DFT results

| Crystal | Space group | System | Functional | Remark | Result |
|---|---|---|---|---|---|
| gaseous InMeCl2 | - | name: dichloro(methyl)indium | B2GP-PLYP-D3(BJ)//ωB97X-D3(BJ) | not checked against measurements | vertical IP 10.70 eV; adiabatic IE 9.86 eV; vertical electron affinity EA_v 0.27 eV; electron affinity (adiabatic) 1.59 eV; first VDE of the corresponding monoanion 2.60 eV |
| α-alumina | R-3c | carbon on the oxygen site, charge +3, spin 1/2, about C1 symmetry, nucleus: O with 4 Al at 1.84 to 1.97 Å, 2.61 Å from the atom with the most spin | r2SCAN on HSE06 geometries | in a test radical the isotropic part was over 25% off the all-electron value | ¹⁷O isotropic hyperfine coupling constant -11.9 MHz; ¹⁷O anisotropic hfi parameter (A∥ − a)/2 -5.61 MHz |
| gas-phase reaction Hf(SiH3)(OMe)3 → Hf(SiH3)(OMe)2 + OMe | - | - | a collision-limit estimate on r2SCAN-D4//PBE0-D3(BJ) | not checked against measurements | log10 of the upper limit to the high-pressure-limit rate constant (s⁻¹) at 200 °C -35.4; log10 of the upper limit to the high-pressure-limit rate constant (s⁻¹) at 300 °C -25.8; log10 of the upper limit to the high-pressure-limit rate constant (s⁻¹) at 400 °C -19.0 |
| otherwise H-covered Si(001)-2×1 with rebonded SB steps | - | reaction SiH4(g) → SiH3* + H* (dissociative adsorption) at two neighbouring rebonded atoms at a step's foot (bare Si and bare Si), 4.73 nm² cell | r2SCAN+rVV10 | - | R(Si-Si) in the transition-state geometry, new bond 3.04 Å; TS distance between the H and Si atoms that become bonded 2.14 Å; TS bond length of the Si–H bond that is cleaved 1.56 Å; lower bound on ν_imag at the transition state 274 cm⁻¹ |